DFT results

The reaction Cr(CO)6 → Cr(CO)5* + CO (neutral ligand's displacement) on α-cristobalite SiO2(101) with 4.9 single silanols per nm² (1.63 nm² cell) was studied in transition-state theory on rev-vdW-DF2//r2SCAN+rVV10 (remark: not checked against measurements), where its log10 of the rate of crossing the barrier in s⁻¹ (from the gas at 1 Torr, per free site, 100 °C) equals -15.3, its log10 of the rate of crossing the barrier in s⁻¹ (from the gas at 1 Torr, per free site, 200 °C) equals -11.6, its log10 of the rate of crossing the barrier in s⁻¹ (from the gas at 1 Torr, per free site, 300 °C) equals -9.1, its log10 of the rate of crossing the barrier in s⁻¹ (from the gas at 1 Torr, per free site, 400 °C) equals -7.3, its log10 of the rate constant of crossing the barrier in s⁻¹ (from the adsorbed state, 100 °C) equals -8.3 and its log10 of the rate constant of crossing the barrier in s⁻¹ (from the adsorbed state, 200 °C) equals -3.6.